First-principles data

Q: What does PET-OMAD-S (machine-learned potential) give for rhombohedral ordered Sc₀.₅Al₀.₅N (No. 160)?
A: The elastic constant C44 is 41.86 GPa, the Poisson's ratio (Hill average) is 0.327, the longitudinal speed of sound in a polycrystal is 8.585 km/s, the transverse speed of sound in a polycrystal is 4.351 km/s and the elastic Debye temperature is 628.5 K.

Q: What does MACE-MPA-0 (machine-learned potential) give for trigonal Al1 As1 N1 Sc1 (No. 156)?
A: The elastic constant C44 is 12.45 GPa, the Poisson's ratio (Hill average) is 0.402, the longitudinal speed of sound in a polycrystal is 5.434 km/s, the transverse speed of sound in a polycrystal is 2.203 km/s and the elastic Debye temperature is 282.0 K.

Task: estimate the GGA-PBEsol result for CuAu-ordered Ga₀.₅In₀.₅Sb.
Answer: elastic constant C44 30.13 GPa, Poisson's ratio (Hill average) 0.286, Vickers hardness (empirical estimate) 3.510 GPa, longitudinal speed of sound in a polycrystal 3.711 km/s, transverse speed of sound in a polycrystal 2.032 km/s and elastic Debye temperature 213.4 K

Task: estimate the MACE-MPA-0 (machine-learned potential) result for tetragonal ordered HfTa₀.₅Nb₀.₅C₂ (No. 123).
Answer: elastic constant C44 188.7 GPa, Poisson's ratio (Hill average) 0.223, longitudinal speed of sound in a polycrystal 7.099 km/s, transverse speed of sound in a polycrystal 4.239 km/s and elastic Debye temperature 611.9 K